Computed values

| Formula | Symmetry | System | Functional | Remark | Result |
|---|---|---|---|---|---|
| Sc6Ge2PS3 | C2/m, monoclinic | V_Ge^0 center, 36-atom cell | r2SCAN | - | N(E) within ~0.4 eV of EF 0.305 states/eV per atom |
| Hf2Mn3Ga | P6_3/mmc, hexagonal | Pb_Ga center, 1 in 6 | HSE06 | doubtful: it includes the strain energy of another functional's geometry | ΔE_sub 1.96 eV |
| LuBiO4 | C2/c, monoclinic | (010)-oriented surface, 10.9 Å film | r2SCAN+D4 | - | electron affinity 6.15 eV |
| PuPt | Cmcm, orthorhombic | - | PET-OMat-S (machine-learned potential) | - | volume 22.7 Å³/atom |
| MgLa2MnO6 | R-3, rhombohedral | Li_Mg center, 1 in 4 | HSE06 | doubtful: it includes the strain energy of another functional's geometry | ΔE_sub 4.13 eV |
| Sr2In2Al | C2/m, monoclinic | - | HSE06 | - | N(E) within ~0.2 eV of EF 0.372 states/eV per atom |
| InGaAlN3 | Cc, monoclinic | Si_N center (next to 1 Al, 2 Ga and 1 In), 4.17% Si | LDA | - | total spin moment ms of the cell 1 Bohr magnetons; maximum local spin moment 0.487 Bohr magnetons |
| Ca3PdCu | P2_1/m, monoclinic | (010)-oriented surface, 4.2 Å film | optB88-vdW | - | surface energy per unit area 0.85 J/m2 |